First-principles data

crystal, space group, system, method, remark, EA [eV]
Ga2InN3(1 0 0) slab, No. 36, t_film = 9.9 Å, PBE+D3(BJ), -, 4.78
MoW3S4Te4, -, sheet, PBEsol, doubtful, 4.65